| formula | space group | functional | result |
|---|---|---|---|
| orthorhombic ZrNi2 | Cmcm, #63 | r²SCAN | plasma energy 3.68 eV; √⟨v_F²⟩ 2.97 ×10⁵ m/s; figure of merit ρ_0λ 12.3 ×10⁻¹⁶ Ω m²; plasma frequency along the direction where it is lowest 2.95 eV; ω_p,max 4.05 eV; ρλ product along the best axis 9.40 ×10⁻¹⁶ Ω m² |
| tetragonal LaPt2Si2 | P4/nmm, #129 | r²SCAN | plasma energy 4.56 eV; √⟨v_F²⟩ 5.34 ×10⁵ m/s; figure of merit ρ_0λ 13.5 ×10⁻¹⁶ Ω m²; plasma frequency along the direction where it is lowest 2.37 eV; ω_p,max 5.33 eV; ρλ product along the best axis 10.1 ×10⁻¹⁶ Ω m² |
| tetragonal MgGa5Al | P4/mmm, #123 | r²SCAN | plasma energy 8.54 eV; √⟨v_F²⟩ 12.3 ×10⁵ m/s; figure of merit ρ_0λ 8.66 ×10⁻¹⁶ Ω m²; plasma frequency along the direction where it is lowest 8.29 eV; ω_p,max 8.66 eV; ρλ product along the best axis 8.41 ×10⁻¹⁶ Ω m² |
| cubic Co3Ge | Fm-3m, #225 | r²SCAN | plasma energy 6.41 eV; √⟨v_F²⟩ 4.85 ×10⁵ m/s; figure of merit ρ_0λ 7.80 ×10⁻¹⁶ Ω m²; transport spin polarisation 75 % |